Relaxed structures from a DFT study of the aqueous cleavage of the Si-O bond of Si(C(CH3)3)(OH)2-OSiH3 (a cluster model of a low-k film or a silane's monolayer) by water; 3 further explicit waters

They can include metastable forms and fragments. Learned potentials proposed many of the starting structures.

The reactants' complex (4 C, 22 H, 7 O and 2 Si atoms, singlet), relaxed in B3LYP-D4 in a continuum of water:
35
pbc="F F F"
C 0.644 2.483 1.19
C 0.178 1.854 -0.14
C -1.021 2.651 -0.694
C 1.335 1.893 -1.16
Si -0.353 0.084 0.17
O 0.941 -0.769 0.739
O -0.981 -0.661 -1.162
O -1.575 0.017 1.255
Si -2.082 -0.276 2.788
O 0.788 -1.286 -3.088
O -1.858 -3.188 -0.345
O 0.2 -3.247 1.475
O 2.782 -1.51 -1.216
H -0.158 2.482 1.946
H 1.511 1.952 1.613
H 0.942 3.533 1.024
H -0.728 3.703 -0.859
H -1.372 2.247 -1.657
H -1.873 2.649 0.006
H 1.632 2.94 -1.348
H 2.223 1.355 -0.794
H 1.046 1.451 -2.127
H 0.737 -1.686 1.077
H -0.361 -0.853 -1.92
H -2.798 0.919 3.294
H -3.003 -1.438 2.786
H -0.923 -0.568 3.667
H 1.588 -1.359 -2.509
H 0.969 -0.537 -3.676
H -1.764 -3.831 -1.065
H -1.621 -2.319 -0.744
H -0.577 -3.344 0.869
H -0.166 -3.3 2.371
H 2.22 -1.204 -0.466
H 3.475 -0.838 -1.299

The products' complex (4 C, 22 H, 7 O and 2 Si atoms, singlet), relaxed in B3LYP-D4 in a continuum of water:
35
pbc="F F F"
C 0.258 -1.968 -2.302
C 0.504 -1.068 -1.073
C 1.358 0.149 -1.493
C 1.26 -1.869 0.008
Si -1.136 -0.45 -0.4
O -2.016 0.403 -1.484
O -0.928 0.529 0.917
O -0.266 3.08 0.606
Si 1.168 3.654 1.203
O -1.187 2.928 -1.982
O -1.235 -2.977 2.453
O -0.094 -0.595 3.185
O -2.035 -1.779 0.022
H -0.331 -2.862 -2.043
H -0.275 -1.43 -3.103
H 1.223 -2.311 -2.715
H 2.325 -0.195 -1.899
H 1.572 0.813 -0.641
H 0.863 0.749 -2.274
H 2.226 -2.22 -0.395
H 0.694 -2.756 0.334
H 1.474 -1.257 0.898
H -1.726 1.326 -1.715
H -0.507 2.125 0.777
H 2.322 2.896 0.658
H 1.2 3.564 2.685
H 1.257 5.07 0.783
H -0.788 3.109 -1.098
H -0.437 2.905 -2.595
H -0.454 -1.503 3.022
H -2.03 -3.179 2.969
H 0.869 -0.703 3.2
H -0.568 0.139 1.765
H -2.991 -1.663 0.138
H -1.569 -2.653 1.587

An intermediate (4 C, 22 H, 7 O and 2 Si atoms, singlet), relaxed in B3LYP-D4 in a continuum of water:
35
pbc="F F F"
C 1.863 0.202 2.27
C 1.042 1.045 1.277
C -0.002 1.853 2.078
C 2.025 2.027 0.602
Si 0.098 -0.005 -0.036
O 1.011 -0.599 -1.391
O -1.595 -0.279 0.11
O 0.339 -1.589 0.718
Si -0.467 -2.521 1.771
O -0.356 1.408 -1.072
O -1.658 1.087 -3.335
O -2.387 -2.196 -1.68
O -0.626 -1.223 -3.285
H 1.232 -0.46 2.88
H 2.611 -0.425 1.76
H 2.406 0.868 2.965
H -0.604 2.507 1.429
H -0.695 1.192 2.624
H 0.5 2.494 2.826
H 2.755 1.504 -0.038
H 1.517 2.787 -0.012
H 2.597 2.575 1.372
H 1.45 -1.43 -1.152
H -2.118 0.476 -0.198
H 0.487 -3.473 2.404
H -1.117 -1.747 2.864
H -1.528 -3.335 1.112
H -1.33 -1.729 -2.738
H 0.406 1.935 -1.348
H -1.308 1.718 -3.982
H -1.193 1.296 -2.461
H -2.171 -1.576 -0.935
H -2.228 -3.087 -1.332
H -1.064 -0.299 -3.469
H 0.108 -0.999 -2.599
